DFT results

calcite-type FeBO3 (R-3c), element: Fe by PBEsol+U+V => average U value from linear response theory 6.19 eV, average metal–ligand intersite Hubbard V from linear response 0.97 eV, d-orbital contribution to the valence band maximum from PBEsol+U+V 8 %
MgMn2Cl6 (C2/m), element: Mn by PBEsol+U+V => average U value from linear response theory 5.01 eV, average metal–ligand intersite Hubbard V from linear response 0.03 eV, d-orbital contribution to the valence band maximum from PBEsol+U+V 20 %